Simulation summary

At the PBEsol level, Nb4Al3 [Cmmm] shows a DOS within ~0.4 eV of EF of 0.817 states/eV per atom.
At the LDA level, neutral antisite Ga on the As sublattice (Ga_As) (site 4 of 4) in Ga7P2As4Sb [Cm, #8] (42-atom cell, from the pure elements) (remark: doubtful: it includes the strain energy of another functional's geometry) shows a ΔEf of 1.8 eV.